First-principles data

## the reaction BOC(CF3)(CHC(CF3)(O))* → hfac* + B* on Ir(111), hfac: hexafluoroacetylacetonate
r²SCAN+rVV10//rev-vdW-DF2 results
remark: the same calculation in rev-vdW-DF2 missed its lab check; the barrier may be too low, as DFT didn't follow the whole path; a much lower path may exist
E_TS − E_IS, with the adsorbed reactant as initial state: 1.71 eV

## glassy phosphosilicate network of composition Si32P4O74 with 0.125 P atoms per Si, reaction P-O + NH3 → P-NH2 + H-O of one molecule with one P-O bond, at one 1.57 Å bond picked as typical, with the attacked P bonded to 4 O, and the leaving O to 1 P and 1 Si at an angle of 134° to the bond
rev-vdW-DF2 on r²SCAN+rVV10 geometries results
remark: barely checked against measurements; the glass is a bond-switching model; probably about 0.2 eV too low, to judge by coupled cluster on molecules; the highest of 2 saddles; the H passes by way of another atom; a higher saddle may lie on the way
transition state energy E_TS (referenced to the free gas and pristine glass): 1.33 eV
ΔE‡ relative to the molecule's lowest minimum beside the bond: 1.71 eV